Computed values

CCSD(T)//ωB97X-D3(BJ) run on gas-phase dissociation EtC≡CEt → CH3CH2CCCH2 + CH3, parent molecule: 3-hexyne (remark: not checked against measurements) finished: 0 K bond dissociation energy = 3.30 eV
r2SCAN-D4//ωB97X-D3(BJ) run on gas-phase dissociation MoCpMe(CO) → MoMe(CO) + Cp (remark: not checked against measurements; a ground state's spin is unsure) finished: 0 K bond dissociation energy = 3.81 eV